Simulation summary

Calculations on an O atom (bonded to 1 In, 1 Ga and 1 Zn; 2.98 Å from the defect) at an O vacancy holding one H (charge +1; as H on metal; the missing O was bonded to 1 In and 3 Zn; nearest metals Zn at 1.9 Å, In at 1.9 Å, Zn at 2.0 Å, Zn at 3.1 Å and Zn at 3.2 Å) in underdense amorphous InGaZnO4 of density 4.75 g/cm³ with r2SCAN meta-GGA (remark: not checked against measurements; a learned potential made the glass; without the cell's charged background, about 0.2 eV higher per unit of positive charge; with the core hole its sign may differ) yield an initial-state oxygen 1s core-electron binding energy minus its mean value in the film without defects of 0.15 eV and a ΔE_B(O 1s, initial state) with respect to the same site in the defect-free cell of 0.04 eV.